DFT (r2SCAN) gives Zr27AsTe26 (P-6m2, #187) a volume of 24.1 Å³ per atom.

r2SCAN+rVV10 predicts that Be3As2 (Ia-3, #206) (treated as non-magnetic) has a volume of 14.8 Å³ per atom.

hybrid DFT (HSE06) predicts that CdZn7Se8 (F-43m, #216) has a volume of 23.9 Å³ per atom.

DFT (r2SCAN) gives Be2SnSiP4 (I-4, #82) a volume of 18.2 Å³ per atom.